Calculations on PtRhNiAl3 [I4/mmm] with DFT (PBEsol) yield a S-wave velocity of the polycrystalline material of 2.962 km/s and a Debye characteristic temperature from elastic data of 419.4 K.
Calculations on Zn$_{4}$AlIn$_{3}$N$_{4}$O$_{4}$ [P1, no. 1] with MACE-MPA-0 (machine-learned potential) yield a S-wave velocity of the polycrystalline material of 2.806 km/s and a Debye characteristic temperature from elastic data of 392.9 K.
With DFT (r2SCAN), we obtain for NbVAu [Cmmm] a S-wave velocity of the polycrystalline material of 2.245 km/s and a Debye characteristic temperature from elastic data of 297.8 K.
With MACE-MPA-0 (machine-learned potential), we obtain for Y$_{4}$CBiSb [Cmcm, no. 63] a S-wave velocity of the polycrystalline material of 1.902 km/s and a Debye characteristic temperature from elastic data of 214.1 K.
With SevenNet-l3i5 (machine-learned potential), we obtain for Cu3AgZn2Si2Te8 [C2] a S-wave velocity of the polycrystalline material of 1.832 km/s and a Debye characteristic temperature from elastic data of 201.2 K.
With SevenNet-0 (machine-learned potential), we obtain for Co$_{8}$Mn$_{3}$AlGa$_{4}$ [Pm$\bar{3}$m, no. 221] a S-wave velocity of the polycrystalline material of 2.702 km/s and a Debye characteristic temperature from elastic data of 397.6 K.
Calculations on MnFeAu$_{4}$Pd$_{3}$ [Cm, no. 8] with PET-OMat-S (machine-learned potential) yield a S-wave velocity of the polycrystalline material of 1.689 km/s and a Debye characteristic temperature from elastic data of 224.6 K.
Calculations on Rh$_{4}$Co [I4/m, no. 87] with DFT (PBEsol) yield a S-wave velocity of the polycrystalline material of 3.580 km/s and a Debye characteristic temperature from elastic data of 504.3 K.
With DFT (r2SCAN), we obtain for Cu$_{3}$AgBi$_{2}$O$_{6}$ [P2$_{1}$/c, no. 14] a S-wave velocity of the polycrystalline material of 1.571 km/s and a Debye characteristic temperature from elastic data of 221.1 K.
With DFT (PBEsol), we obtain for Zr$_{2}$VC [P6$_{3}$/mmc, no. 194] a S-wave velocity of the polycrystalline material of 2.469 km/s and a Debye characteristic temperature from elastic data of 329.4 K.
Calculations on Ti6AlSnC2 [Fm-3m] with MACE-MPA-0 (machine-learned potential) yield a S-wave velocity of the polycrystalline material of 3.900 km/s and a Debye characteristic temperature from elastic data of 528.2 K.
Calculations on NaSr$_{3}$PbB$_{3}$N$_{6}$ [R$\bar{3}$m, no. 166] with DFT (PBEsol) yield a S-wave velocity of the polycrystalline material of 2.961 km/s and a Debye characteristic temperature from elastic data of 397.7 K.
Calculations on Co3PtNi2 [P3m1] with DFT (PBEsol) yield a S-wave velocity of the polycrystalline material of 3.175 km/s and a Debye characteristic temperature from elastic data of 467.3 K.
Calculations on Ti$_{4}$Nb$_{2}$Ni$_{9}$ [Cm, no. 8] with PET-OMat-S (machine-learned potential) yield a S-wave velocity of the polycrystalline material of 2.660 km/s and a Debye characteristic temperature from elastic data of 377.8 K.
With DFT (PBEsol), we obtain for RhNi$_{4}$ [I4/mmm, no. 139] a S-wave velocity of the polycrystalline material of 3.344 km/s and a Debye characteristic temperature from elastic data of 497.4 K.
With Stillinger-Weber (force field), we obtain for Cd$_{3}$HgS$_{2}$SeTe [Amm2, no. 38] a S-wave velocity of the polycrystalline material of 2.132 km/s and a Debye characteristic temperature from elastic data of 233.7 K.
Calculations on SrCaWO$_{5}$ [P1, no. 1] with DFT (PBEsol) yield a S-wave velocity of the polycrystalline material of 2.164 km/s and a Debye characteristic temperature from elastic data of 287.9 K.
With HISS, we obtain for Sr$_{2}$FeRuO$_{6}$ [Fm$\bar{3}$m, no. 225] a S-wave velocity of the polycrystalline material of 4.264 km/s and a Debye characteristic temperature from elastic data of 618.6 K.
Calculations on Cs$_{2}$MgBr$_{3}$Cl [Immm, no. 71] with MACE-MPA-0+D3(BJ) (machine-learned potential) yield a S-wave velocity of the polycrystalline material of 1.485 km/s and a Debye characteristic temperature from elastic data of 151.2 K.
With DFT (PBEsol), we obtain for Mn$_{4}$FeAl$_{5}$ [P4/mmm, no. 123] a S-wave velocity of the polycrystalline material of 3.595 km/s and a Debye characteristic temperature from elastic data of 514.9 K.
With PET-OMat-S (machine-learned potential), we obtain for BaSr3Mg4Ag4 [Amm2] a S-wave velocity of the polycrystalline material of 1.642 km/s and a Debye characteristic temperature from elastic data of 176.7 K.
With DFT (PBEsol), we obtain for Sn$_{3}$Ge$_{4}$ [C2/m, no. 12] a S-wave velocity of the polycrystalline material of 2.382 km/s and a Debye characteristic temperature from elastic data of 260.3 K.
Calculations on BaCuPd$_{2}$O$_{4}$ [Ama2, no. 40] with MACE-MPA-0 (machine-learned potential) yield a S-wave velocity of the polycrystalline material of 2.742 km/s and a Debye characteristic temperature from elastic data of 384.5 K.
With PET-OMAD-S (machine-learned potential), we obtain for MgCd$_{7}$Si$_{4}$ [P$\bar{4}$3m, no. 215] a S-wave velocity of the polycrystalline material of 1.736 km/s and a Debye characteristic temperature from elastic data of 210.0 K.